Ba5V5O14 (P-3m1) by PBEsol → magnetic moment 0.21 μB/atom